Simulation summary

We ran DFT-r2SCAN on TaTi (No. 187) (1/1 SL) and found that its density is 10.61 g/cm³, its mean distance to the nearest neighbour is 2.921 Å, its lattice constant a is 2.921 Å, its lattice constant c is 4.847 Å, its mean distance from Ti to its 12 nearest neighbours is 2.937 Å and its mean distance from Ta to its 12 nearest neighbours is 2.937 Å.

When GeMo2NbSiZr (No. 6) (1/1 SL) is calculated with DFT-r2SCAN, the density is 8.012 g/cm³, the mean distance to the nearest neighbour is 2.586 Å, the lattice constant a is 6.902 Å, the lattice constant b is 3.482 Å, the lattice constant c is 8.222 Å and the β of the conventional cell is 90.01 °.

When ZrNi2SiGe (I4mm) (1 + 1 superlattice) is calculated with DFT-r2SCAN, the density is 7.292 g/cm³, the mean distance to the nearest neighbour is 2.391 Å, the lattice constant a is 3.790 Å, the lattice constant c is 9.809 Å, the mean distance from Si to its 5 nearest neighbours is 2.262 Å and the mean distance from Ge to its 5 nearest neighbours is 2.334 Å.

When Co4PdPtNi6 (P3m1) (1 + 1 superlattice) is calculated with DFT-PBEsol, the density is 10.84 g/cm³, the mean distance to the nearest neighbour is 2.457 Å, the lattice constant a is 2.541 Å, the lattice constant c is 24.37 Å, the mean distance from Pt to its 12 nearest neighbours is 2.586 Å and the mean distance from Pd to its 12 nearest neighbours is 2.578 Å.

When CoInPdTi (No. 129) is calculated with DFT-PBEsol, the density is 9.261 g/cm³, the mean distance to the nearest neighbour is 2.618 Å, the lattice constant a is 4.128 Å, the lattice constant c is 6.904 Å and the mean distance from Ti to its 13 nearest neighbours is 2.799 Å.

We ran DFT-r2SCAN on Pd2In3Ga (Pn-3m) and found that its density is 8.320 g/cm³, its mean distance to the nearest neighbour is 2.729 Å, its lattice constant a is 6.302 Å and its mean distance from Pd to its 8 nearest neighbours is 2.729 Å.

We ran DFT-PBEsol on MoCoRhGa (P4/mmm) (2 + 2 superlattice) and found that its density is 10.39 g/cm³, its mean distance to the nearest neighbour is 2.572 Å, its lattice constant a is 3.862 Å, its lattice constant c is 14.04 Å, its mean distance from Rh to its 12 nearest neighbours is 2.705 Å and its mean distance from Co to its 12 nearest neighbours is 2.597 Å.

We ran DFT-r2SCAN on GePtSi (No. 123) (2/2 SL) and found that its density is 9.584 g/cm³, its mean distance to the nearest neighbour is 2.519 Å, its lattice constant a is 4.161 Å, its lattice constant c is 11.84 Å, its mean distance from Si to its 4 nearest neighbours is 2.476 Å and its mean distance from Ge to its 4 nearest neighbours is 2.636 Å.